{"formula": "Na4HgCd2Zn", "sg": "P-4m2", "xc": "DFT-r2SCAN", "average volume per atom [Å^3/atom]": 22.7}
{"formula": "Bi2Th3O8I2", "sg": "R-3m", "xc": "r2SCAN+rVV10", "average volume per atom [Å^3/atom]": 18.7}